Computed values

Within HISS, an O dangling bond (backed by one Si) with added F near the interface of SiO2 on Si(001) (model 3) (depth in a-SiO2 = 5.4 Å, relative to interface 1) (remark: one site in one model; one charge is only metastable; a lower structure may be missing; the passivant doesn't stay bonded at the defect; the defect moves or rebonds away from this site; the same calculation in HSE06 missed its lab check) is found to have a thermodynamic charge-state transition energy (0/-1) from the top of the silicon valence band of -0.41 eV and a thermodynamic charge-state transition energy (-1/-2) from the top of the silicon valence band of 1.80 eV.
Within r2SCAN, interstitial O near the interface of Si4O5N2 on Si(001) (0.1 Å into the amorphous Si4O5N2 from interface 1, bonded to 2 Si at charge 0, bonded to 2 Si at charge -2) (remark: one site in one model; one charge is only metastable; its rebonding leaves an atom further out short of a bond; the same calculation in HSE06 missed its lab check) is found to have a thermodynamic charge-state transition energy (0/-1) from the top of the silicon valence band of 3.48 eV and a thermodynamic charge-state transition energy (0/-2) from the top of the silicon valence band of 1.98 eV.